Simulation summary

rhombohedral AgMnSe2 (space group R3m); r2SCAN; calculated density: 6.10 g cm⁻³; cohesion energy: 3.30 eV/atom; DOS at EF: 0.401 per eV per atom
monoclinic Tl2Pb2O3 (space group C2/c); r2SCAN; net magnetic moment μ: 0.00 Bohr magnetons per atom